Calculated properties

formula, case, theory, remark, segregation energy vs. lowest-energy bulk site in Ir (E_seg < 0: bound) [eV]
fcc Ir asymmetric Σ75 grain boundary (3 -4 0)/(2 -11 10) (52.2°) with interstitial C, "site ranked 2 of 160 from the most stable by a learned potential, 0.9 solute atoms per nm²", DFT (PBEsol), not checked against measurements, -1.68